monoclinic Al2SeSCl2 in Pm, no. 6 | rev-vdW-DF2 | lowest optical phonon at the zone centre (negative if imaginary) 69.72 cm⁻¹ | onset of strong absorption (10 per μm) 4.214 eV | reflectance at 589 nm 14.50 % | refractive index at 589 nm 2.230 | extinction coefficient at 589 nm 0.000 | refractive index at 193 nm 1.940
orthorhombic ordered Zr2AgZn0.75Hg0.25 in Immm, no. 71 | MACE-MPA-0 (machine-learned potential) | lowest optical phonon at the zone centre (negative if imaginary) 42.61 cm⁻¹